A (110) film of Y3Pt2Ni (about 12 Å thick ({110} on the underlying cubic axes), with Ir for the outermost Pt) was studied in DFT (r2SCAN), where its work function equals 3.4 eV.
Within DFT (r2SCAN), the (110) Mg4AgGa5 surface (P4/mmm) (8.5 Å film) is found to have a work function of 3.9 eV.
Within DFT (r2SCAN), a (10-10) film of VNi3 (about 8 Å thick) is found to have a work function of 4.8 eV.
Within DFT (r2SCAN), the (100) BaZnAlSi2 surface (I-4m2) (4.4 Å film) is found to have a work function of 3.3 eV.
Within WC, the (10-10) Sc3PdAl3Si2 surface (P-62m) (5.7 Å film) is found to have a work function of 3.2 eV.
the (10-10) Mg3RhCu2 surface (P-3m1) (3.8 Å film) was studied in hybrid DFT (HSE06) (remark: doubtful), where its work function equals 3.4 eV.
Within SOGGA, the (100) surface of RuCoNi (C2/m) (5.2 Å film) (remark: doubtful) is found to have a work function of 4.6 eV.
Within HSE12, the (0001) hcp tin surface (P63/mmc) (21.3 Å film) is found to have a work function of 3.9 eV. When Sn (γ) is measured, the work function is 4.38 eV (outgassed surface, photoelectric threshold).